Computed values

PET-MAD-S 1.6+D3(BJ) (machine-learned potential) run on AlIn₂GaPAs₃ (space group Cm) finished: energy of mixing from In3GaPAs3 and Al3GaPAs3 in the P3m1 structure = 6.233 meV/atom